{"compound": "an isolated pair of neutral Ti and Ge atoms", "system": "lowest electronic state found, classical scattering by the repulsive part of the potential, by centre-of-mass energy", "method": "scalar-relativistic CCSD(T)", "remark": "not checked against measurements; less sure, as one determinant describes the pair poorly", "momentum-transfer cross section (at 100 eV) [Å²]": 3.73, "momentum-transfer cross section (at 300 eV) [Å²]": 2.23, "momentum-transfer cross section (at 1000 eV) [Å²]": 1.12, "momentum-transfer cross section (at 3000 eV) [Å²]": 0.566}